DFT results

rVV10 gives trigonal HfPt₂S₅Se [P3m1] a calculated direct gap Eg,dir of 1.019 eV.

DSH gives cubic Se₈Sr₆Zr [Fm3̄m] a calculated direct gap Eg,dir of 3.545 eV.

HSE06 gives orthorhombic AgCuFr₂O₄ [Amm2] a calculated direct gap Eg,dir of 3.171 eV.

M11-L gives orthorhombic AcBr₂I [Cmcm] a calculated direct gap Eg,dir of 3.367 eV.